PBEsol on r²SCAN geometries predicts that an Y atom dissolved interstitially in amorphous Ru80P20 (relaxed from the largest voids, mean over sites) (remark: not checked against measurements; a learned potential made the glass) has a solution energy (against bulk Y) of -0.43 eV.
DD-RSH-CAM predicts that a Ba substitutional on Al in Al2SbAs (space group P-4m2, No. 115) (an ordered alloy) (remark: this method missed its lab check) has a highest stable charge of 1 e and a lowest stable charge of -1 e.
r²SCAN gives an O atom (bonded to 2 Ga and 1 Zn; to 1 In, 2 Ga and 1 Zn without the defect; 2.62 Å from the defect) at interstitial H (charge -1; as a hydroxyl; nearest metals Ga at 2.5 Å, Zn at 2.7 Å, In at 2.7 Å, Ga at 3.0 Å and In at 3.0 Å) in amorphous In-Ga-Zn oxide (In:Ga:Zn = 1:4:1) (remark: not checked against measurements; a learned potential made the glass; it may ionize in a larger cell; metals trap two of the electrons, and in HSE06 such forms are almost never as stable as charge +1; includes a lasting rearrangement of the glass; without the cell's charged background, about 0.2 eV higher per unit of positive charge; with the core hole its sign may differ) an initial-state O 1s binding-energy shift (relative to its element's mean in the defect-free film) of 0.09 eV and an initial-state O 1s binding-energy shift (relative to the same atom without the defect) of -0.21 eV.
TASK gives a silicon vacancy close to the Si(001)/HfO2 interface (3.0 Å into the Si from interface 2, the lower (001) face of Si against HfO2, at a site bonded to 4 Si) (remark: one site in one model; a broken-symmetry spin state; the same calculation in HSE06 missed its lab check) an effective correlation energy U (charge -1) of 0.54 eV.
HSE predicts that a B vacancy defect adjacent to As on the B site in cubic BAs (space group F-43m, No. 216) (in its lowest form at each charge) (remark: not checked against measurements) has a change in formation energy at a hydrostatic volume change of -1.5% (charge 0) of 171 meV, a change in formation energy at a hydrostatic volume change of +1.5% (charge 0) of -175 meV, a change in formation energy at -2% biaxial strain in the (001) plane in the most favourable orientation (charge 0) of 180 meV, a change in formation energy at +2% biaxial strain in the (001) plane in the most favourable orientation (charge 0) of -478 meV, a change in formation energy at -1% strain under uniaxial stress along [110] in the most favourable orientation (charge 0) of 8 meV and a change in formation energy at +1% strain under uniaxial stress along [110] in the most favourable orientation (charge 0) of -137 meV.
harmonic transition-state theory on RPBE//rev-vdW-DF2 predicts that the reaction CH* → C* + H* on Al-terminated Al3Ti(110) precovered with 10.7 C per nm² (1.4 nm² cell) (remark: the surface itself rearranges; the layer rearranges into a lower form than its reference; an adsorbed state may be short-lived; the layer has a lower arrangement that the search missed; counts from the reactant's rearranged layer; may include a further rebuilding of the surface) has a log10 of the forward rate constant in s⁻¹ (200 °C) of -0.7, a log10 of the forward rate constant in s⁻¹ (300 °C) of 1.7 and a log10 of the forward rate constant in s⁻¹ (400 °C) of 3.4.
transition-state theory on HSE06-D3(BJ)//r²SCAN+rVV10 predicts that the etch step (*N)2(*NH)GeF + HF(g) + H2O(g) → (*N)2GeF2···*NH2 + H2O(g) (HF adding across the Ge-N back bond (to *NH), with H2O as the proton's relay; Ge in place of the reacting Si atom) on (0001)-oriented β-Si3N4 covered by NH2 and NH species at respective areal densities of 6.0 and 6.0 per nm² (1.50 nm² cell) (remark: r2SCAN+rVV10 missed its lab check on barriers; a proton is already shared or passed in the adsorbed state) has a log10 of the rate constant of crossing the barrier in s⁻¹ (from the adsorbed state, 25 °C) of -6.6.
LAK on r²SCAN geometries predicts that an O atom (bonded to 2 In and 2 Ga; 3.23 Å from the defect) at an O vacancy (charge 0; the missing O was bonded to 1 In, 2 Ga and 1 Zn; nearest metals Ga at 1.8 Å, In at 1.8 Å, Zn at 2.5 Å, Ga at 2.5 Å and Ga at 3.5 Å) in In-Ga-Zn oxide (amorphous, 3:2:1 metal atomic ratio) (remark: such values missed their lab check; a learned potential made the glass) has a quadrupole coupling C_Q of ¹⁷O of 2.81 MHz.